gallium nitride, Ca_Ga–In_Ga complex, charge 0, spin 1/2, about C1 symmetry, nucleus: Ga with 4 N at 1.93 to 1.96 Å, 1.96 Å from the atom with the most spin by PBEsol on HSE06 geometries -> quadrupole coupling eQVzz/h of ⁶⁹Ga 13.9 MHz, net spin on the atom (in its Voronoi cell) -0.002 electrons
beta-Ga2O3 (C2/m), Sn on Ga's site next to interstitial O, charge 0, spin 1/2, on the Ga site with 6 O at a mean 2.00 Å, about C1 symmetry, nucleus: Ga with 6 O at 1.93 to 2.10 Å, 2.77 Å from the atom with the most spin by DD-PBE0 on HSE06 geometries (remark: this charge is never the stable one) -> quadrupole coupling eQVzz/h of ⁶⁹Ga 15.5 MHz, net spin on the atom (in its Voronoi cell) -0.003 electrons
HZO (Pc, monoclinic), Ga_Hf–N_O complex, polar orthorhombic phase, Hf and Zr in alternate (001) planes, charge +3, spin 1/2, on the O site with 1 Hf and 2 Zr at a mean 2.11 Å, about C1 symmetry, nucleus: Ga with 4 O at 1.84 to 1.97 Å and 1 N at 1.93 Å, part of the defect, 1.93 Å from the atom with the most spin by r²SCAN on HSE06 geometries -> quadrupole coupling eQVzz/h of ⁶⁹Ga -32.1 MHz, net spin on the atom (in its Voronoi cell) 0.023 electrons
monoclinic zirconia (P2_1/c, monoclinic), Ga_Zr–N_O complex, charge -1, spin 1/2, on the O site with 3 Zr at a mean 2.09 Å, about C1 symmetry, nucleus: Ga with 5 O at 1.93 to 2.16 Å and 1 N at 1.98 Å, part of the defect, 1.98 Å from the atom with the most spin by HSE06 hybrid DFT (remark: this charge is never the stable one) -> quadrupole coupling eQVzz/h of ⁶⁹Ga -17.9 MHz, field-gradient asymmetry η 0.66, net spin on the atom (in its Voronoi cell) -0.005 electrons, net s spin on the atom (in its PAW sphere) -0.008 electrons, net p spin on the atom (in its PAW sphere) -0.007 electrons, net d spin on the atom (in its PAW sphere) 0.004 electrons
alpha-quartz SiO2 (P3221), Ga on Si's site next to Zr on Si's site, charge 0, spin 1/2, about C1 symmetry, nucleus: Ga with 4 O at 1.75 to 1.93 Å, part of the defect, 1.93 Å from the atom with the most spin by PBEsol on HSE06 geometries (remark: HSE06, which gave the structure, may spread the hole too far) -> quadrupole coupling eQVzz/h of ⁶⁹Ga 51.4 MHz, net spin on the atom (in its Voronoi cell) -0.008 electrons
magnesium oxide, Ga_Mg–Li_Mg complex, charge +1, spin 1/2, about Cs symmetry, nucleus: Ga with 6 O at 1.99 to 2.06 Å, part of the defect, 3.61 Å from the atom with the most spin by DD-PBE0 on HSE06 geometries (remark: HSE06, which gave the structure, may spread the hole too far) -> quadrupole coupling eQVzz/h of ⁶⁹Ga -2.97 MHz, net spin on the atom (in its Voronoi cell) -0.001 electrons
IGZO (P2/m, monoclinic), vanadium incorporated on the Ga sublattice, Ga and Zn ordered in rows, charge 0, spin 1, about Cs symmetry, nucleus: Ga with 5 O at 1.87 to 2.17 Å, 3.32 Å from the atom with the most spin, mean of 2 alike by HSE06 hybrid DFT -> quadrupole coupling eQVzz/h of ⁶⁹Ga 10.3 MHz, field-gradient asymmetry η 0.18, net spin on the atom (in its Voronoi cell) 0.001 electrons, net s spin on the atom (in its PAW sphere) 0.001 electrons
α-alumina, Ga_Al–Si_Al complex, charge 0, spin 1/2, about C3 symmetry, nucleus: Ga with 3 O at 1.96 Å, part of the defect and with the most spin by HSE06 hybrid DFT (remark: this charge is never the stable one) -> quadrupole coupling eQVzz/h of ⁶⁹Ga 34.2 MHz, field-gradient asymmetry η 0.00, net spin on the atom (in its Voronoi cell) 0.446 electrons, net s spin on the atom (in its PAW sphere) 0.422 electrons, net p spin on the atom (in its PAW sphere) 0.006 electrons, net d spin on the atom (in its PAW sphere) 0.005 electrons